Relaxed structures from a DFT study of an extra H atom in amorphous Ta4N

They can include metastable forms, forms that only their symmetry keeps from distorting, and reference structures, such as a clean host or a free molecule. Many lattices were held, and may come from another functional. Learned potentials proposed many of the starting structures, and made any amorphous part.

A cell of the glass with one added H atom (1 H, 20 N and 80 Ta atoms), relaxed in r2SCAN:
101
Lattice="11.1799 0.1747 0.0369 0.1764 11.8456 -0.1034 0.0359 -0.104 11.9278" pbc="T T T"
Ta 8.959 4.386 0.109
Ta 1.742 7.332 0.209
Ta 3.501 4.912 0.273
Ta 4.389 9.592 0.31
Ta 5 2.134 0.368
Ta 6.594 11.53 0.661
Ta 7.925 6.74 0.778
Ta 1.964 2.348 0.879
Ta 10.101 9.113 1.101
Ta 8.348 1.717 1.206
Ta 11.231 11.989 1.168
Ta 3.452 0.315 1.554
Ta 1.971 9.864 1.737
N 6.058 6.817 1.823
Ta 5.989 4.591 1.93
Ta 10.323 6.204 1.909
Ta 10.793 3.225 1.989
Ta 6.712 8.883 2.066
H 7.115 2.897 2.255
N 3.96 5.097 2.439
Ta 4.025 7.381 2.418
Ta 1.831 5.114 2.658
Ta 8.678 11.104 2.705
N 6.554 10.991 2.797
Ta 3.882 3.018 2.918
Ta 4.592 10.243 3.018
N 1.613 3.108 3.084
Ta 0.75 7.759 3.15
Ta 6.142 1.357 3.19
Ta 8.452 3.905 3.272
Ta 1.359 1.086 3.4
Ta 9.091 8.57 3.633
Ta 7.052 6.457 3.741
Ta 9.742 1.407 3.844
N 2.481 6.782 3.9
Ta 11.347 10.676 3.87
Ta 0.083 3.626 4.63
Ta 4.213 5.689 4.714
Ta 9.757 6.191 4.819
Ta 2.803 8.656 4.938
Ta 6.619 10.787 4.941
Ta 6.183 3.667 5.015
Ta 3.28 11.791 5.03
N 7.918 5.011 5.054
N 4.508 10.027 5.101
Ta 5.535 8.167 5.195
Ta 2.695 2.84 5.376
Ta 7.738 1.41 5.633
Ta 1.397 6.021 5.638
Ta 10.954 8.622 5.921
N 0.178 10.571 6.011
Ta 9.255 10.887 5.955
Ta 0.209 0.888 6.122
Ta 8.071 8.394 6.192
Ta 9.153 3.703 6.379
Ta 5.208 1.377 6.487
Ta 6.851 5.908 6.745
Ta 4.169 4.082 7.16
Ta 3.852 7.179 7.238
Ta 4.462 10.284 7.172
Ta 1.028 3.574 7.435
Ta 1.622 10.315 7.445
N 1.097 5.691 7.637
Ta 10.077 6.197 7.606
N 10.576 2.47 7.726
Ta 2.852 1.027 7.824
Ta 7.106 11.07 7.907
N 8.057 7.261 7.965
Ta 7.029 3.504 8.116
Ta 9.043 1.176 8.167
N 4.954 0.238 8.27
Ta 0.929 7.792 8.296
N 9.216 10.998 8.399
Ta 6.168 8.299 8.607
Ta 9.31 8.982 8.69
Ta 0.439 0.928 9.026
Ta 4.88 5.601 9.187
Ta 5.053 2.04 9.365
Ta 10.05 3.861 9.373
Ta 1.923 5.638 9.531
Ta 7.815 6.107 9.704
Ta 3.347 8.476 9.714
Ta 2.336 2.925 10.023
N 8.068 4.024 10.038
Ta 5.253 11.023 10.02
N 5.381 8.874 10.439
Ta 7.638 1.895 10.54
Ta 0.519 9.488 10.627
N 4.277 3.443 10.724
N 3.477 6.484 10.703
Ta 9.265 11.341 10.671
Ta 10.299 6.955 10.833
N 9.615 9.174 10.835
N 0.231 11.591 10.764
Ta 2.473 11.55 10.899
Ta 6.236 4.184 11.107
Ta 7.495 8.965 11.17
Ta 10.644 1.988 11.347
N 2.424 9.293 11.509
Ta 5.381 6.945 11.686
Ta 0.623 4.51 11.775

A cell of the glass with one added H atom (1 H, 20 N and 80 Ta atoms), relaxed in r2SCAN:
101
Lattice="11.5789 -0.1724 -0.1049 -0.1708 11.8769 -0.0266 -0.1049 -0.0261 11.5156" pbc="T T T"
Ta 4.156 2.646 0.019
Ta 2.838 9.234 0.028
Ta 8.379 9.389 0.033
Ta 4.131 11.677 0.148
Ta 6.742 1.113 0.246
Ta 11.364 5.188 0.313
Ta -0.067 8.643 0.507
Ta 9.522 2.455 0.633
Ta 1.286 2.42 0.927
H 9.192 10.881 0.932
N 7.822 5.502 0.97
Ta 6.528 3.8 1.167
Ta 5.444 8.639 1.181
Ta 1.27 11.377 1.16
Ta 2.471 6.552 1.369
Ta 9.146 7.063 1.377
N 3.214 2.569 1.895
N 1.199 5.047 1.941
N 3.445 8.562 1.974
Ta 6.696 11.022 2.076
Ta 10.274 9.894 2.285
Ta 6.475 6.286 2.402
Ta 10.96 0.963 2.53
Ta 9.063 4.503 2.535
Ta 5.068 1.603 2.595
Ta 8.034 1.778 2.692
Ta 3.788 4.359 2.899
Ta 1.539 8.841 2.889
Ta 3.569 10.729 2.853
Ta -0.119 6.621 3.082
Ta 0.123 3.752 3.235
N 9.829 7.955 3.211
Ta 7.692 8.729 3.198
Ta 2.258 1.69 3.567
N 5.315 11.587 3.575
Ta 4.109 7.528 3.707
N 5.236 5.706 4.002
Ta 0.66 11.249 4.112
Ta 6.448 3.826 4.205
Ta 9.165 11.447 4.295
N 0.778 5.27 4.504
Ta 8.903 6.592 4.553
Ta 5.593 9.782 4.634
N 2.855 0.063 4.829
Ta 11.121 8.585 4.832
Ta 6.683 0.72 4.957
Ta 8.947 2.823 5.033
Ta 1.846 6.88 5.34
Ta 4.268 2.189 5.396
Ta 11.246 1.586 5.548
Ta 1.966 3.813 5.51
Ta 6.435 6.925 5.495
Ta 2.594 9.866 5.516
Ta 10.767 4.871 5.782
Ta 4.363 5.049 5.836
Ta 8.11 9.486 6.048
N 6.447 4.988 6.416
N 8.168 7.384 6.592
Ta 11.14 10.572 6.644
Ta 2.092 0.74 6.774
Ta 4.334 8.011 6.846
Ta 8.73 0.438 6.907
N 6.279 0.829 7.042
Ta 6.544 2.936 7.061
N 0.855 5.219 7.107
Ta 10.095 7.794 7.268
Ta 6.006 10.661 7.292
Ta 8.314 5.431 7.39
N 1.615 10.513 7.472
Ta 1.509 8.421 7.703
Ta 9.415 2.986 7.926
Ta 0.806 3.156 7.907
Ta 2.617 5.702 8.027
Ta 3.716 3.109 8.274
Ta 11.082 0.564 8.427
N 3.414 0.846 8.361
Ta 5.539 5.623 8.373
Ta 7.062 8.095 8.383
N 5.146 9.17 8.525
Ta 9.057 10.134 8.746
Ta 3.411 10.525 8.69
Ta 11.075 5.237 8.755
N -0.083 7.571 8.827
Ta 5.355 0.923 9.071
Ta 8.39 0.796 9.683
Ta 4.183 7.738 9.735
Ta 0.46 10.199 9.662
Ta 6.617 3.333 9.822
Ta 2.036 1.156 9.995
N 8.767 2.786 10.007
Ta 9.644 7.355 9.999
Ta 11.023 2.648 10.15
Ta 1.926 4.198 10.347
Ta 1.289 7.084 10.324
Ta 5.942 10.207 10.315
N 10.177 9.469 10.42
N 2.245 11.031 10.545
Ta 8.789 4.767 10.778
Ta 6.727 6.656 10.87
Ta 4.346 5.293 11.069
Ta 10.444 11.604 11.199

A cell of the glass with one added H atom (1 H, 20 N and 80 Ta atoms), relaxed in r2SCAN:
101
Lattice="11.2213 0.068 -0.0303 0.0687 11.5774 -0.05 -0.0259 -0.0504 12.1543" pbc="T T T"
Ta 1.263 5.642 0.041
Ta 4.291 9.634 0.148
Ta 4.77 2.286 0.157
N 8.674 0.793 0.306
N 9.588 3.351 0.54
Ta 3.957 5.042 0.615
Ta 6.074 6.982 0.603
Ta 8.478 8.706 0.63
N 6.342 9.198 0.621
N 0.451 11.403 0.681
N 2.912 1.666 1.047
Ta 8.98 5.473 0.951
Ta 6.927 11.525 1.005
Ta 3.141 7.531 1.189
N 6.583 2.133 1.25
Ta 11.173 7.811 1.497
Ta 1.742 9.957 1.639
Ta 11.159 3.881 1.9
Ta 6.284 4.206 1.851
Ta 8.669 2.144 1.987
Ta 3.785 0.113 2.22
Ta 1.094 1.316 2.171
N 9.354 7.246 2.215
N 8.296 10.173 2.225
Ta 10.355 10.831 2.331
Ta 3.207 3.313 2.478
N 1.773 8.103 2.661
Ta 5.981 9.155 2.682
Ta 7.565 6.495 2.933
N 5.871 11.306 2.864
Ta 1.856 6 3.194
Ta 4.75 6.37 3.16
Ta 5.809 1.863 3.28
Ta 8.773 8.743 3.773
Ta 7.855 0.031 3.882
N 6.374 5.112 3.916
Ta 10.245 5.892 3.886
Ta 3.352 8.746 3.972
Ta 10.369 1.741 4.2
Ta 0.423 8.494 4.198
Ta 8.077 3.694 4.387
N 10.228 3.882 4.419
Ta 1.638 11.123 4.378
Ta 1.23 3.751 4.625
Ta 3.177 1.714 4.695
Ta 5.094 11.045 4.828
Ta 4.908 4.027 4.895
N 4.734 7.486 5.032
Ta 10.159 10.681 5.329
Ta 6.73 6.774 5.479
N 3.362 10.028 5.624
Ta 3.359 6.066 5.767
Ta 7.418 9.782 6.031
H 1.814 4.733 6.204
Ta 5.561 1.884 6.403
Ta 0.714 6.471 6.382
Ta 9.484 7.936 6.418
Ta 8.475 1.313 6.484
Ta 0.439 1.114 6.663
Ta 10.401 3.728 6.691
Ta 4.709 8.714 6.709
Ta 1.535 9.377 6.659
N 8.095 6.369 6.973
Ta 3.284 0.045 7.069
Ta 2.732 3.211 7.075
Ta 7.568 4.223 7.085
Ta 5.016 4.636 7.827
N 2.047 1.356 8.093
Ta 9.707 10.714 8.087
Ta 6.26 11.198 8.109
Ta 2.979 7.121 8.203
Ta 6.581 7.041 8.326
Ta 9.551 5.88 8.416
N 8.059 0.6 8.52
Ta 0.18 8.312 8.755
N 10.588 4.062 8.852
N 4.943 8.277 8.918
Ta 9.488 2.136 9.035
Ta 6.637 2.223 9.094
Ta 1.064 11.404 9.184
Ta 3.811 1.662 9.318
Ta 0.961 2.664 9.294
Ta 1.035 5.516 9.279
Ta 3.603 9.861 9.329
Ta 8.671 8.673 9.515
N 10.256 0.17 10.046
Ta 3.352 4.301 9.966
Ta 8.264 11.422 10.502
Ta 4.293 6.924 10.597
Ta 6.306 9.091 10.577
Ta 5.916 4.547 10.728
Ta 7.865 6.295 10.696
Ta 5.265 0.051 10.824
Ta 10.285 4.223 10.948
Ta 10.432 7.14 10.998
Ta 1.795 8.388 11.04
Ta 10.778 9.979 11.397
Ta 7.768 2.611 11.637
Ta 2.273 0.141 11.688
Ta 10.592 1.44 11.742
Ta 1.843 2.986 11.922
